Calculated properties

compound	symmetry	method	remark	energy of mixing from BaSnO3 and BaTiO3 in the Pm-3m structure [meV/atom]
Ba2TiSnO6	Fm-3m, no. 225	HISS	doubtful: the cell and its end members may not have kept one structure	-6.665